Calculated properties

The (11-20) surface of MoP (P-6m2) (11.2 Å film) was studied in GGA-PBE (remark: doubtful: it includes the strain energy of another functional's geometry), where its surface energy equals 2.4 J m⁻².
the Fe₃Co₂Al(110) surface (No. 123) (5.9 Å thick layer) was studied in r2SCAN meta-GGA (remark: doubtful: it includes the strain energy of another functional's geometry), where its surface energy equals 2.2 J m⁻².
the Hf₃SiO₈(100) surface (No. 65) (9.9 Å thick layer) was studied in GGA-PBEsol, where its surface energy equals 1.3 J m⁻².
Within GGA-PBE, the (11-20) surface of SrCaSTe (R3m) (8.8 Å film) is found to have a surface energy of 0.6 J m⁻².
the CoCu₂(110) surface (No. 225) (7.8 Å thick layer) was studied in MACE-MPA-0 (machine-learned potential), where its surface energy equals 0.9 J m⁻².
Within CHGNet 0.3.0 (machine-learned potential), the (0001) surface of GdH3O3 (P63/m) (3.6 Å film) is found to have a surface energy of 0.1 J m⁻².
the TiTaW₂(010) surface (No. 35) (6.9 Å thick layer) was studied in EAM (force field), where its surface energy equals 2.1 J m⁻².
The (110) surface of RbAuO (I4/mmm) (20.9 Å film) was studied in GGA-PBEsol, where its surface energy equals 0.2 J m⁻².
the HfZrAs₄(100) surface (No. 31) (7.3 Å thick layer) was studied in PET-OMat-S (machine-learned potential), where its surface energy equals 1.1 J m⁻².
the Ru₃Ir(100) surface (No. 44) (4.0 Å thick layer) was studied in GGA-PBEsol, where its surface energy equals 3.6 J m⁻².
the InBAsP(100) surface (No. 31) (3.7 Å thick layer) was studied in GGA-PBEsol, where its surface energy equals 0.6 J m⁻².
Within PET-OMAD-S (machine-learned potential), the sphalerite-type cadmium telluride(110) surface (20.6 Å thick layer) is found to have a surface energy of 0.3 J m⁻².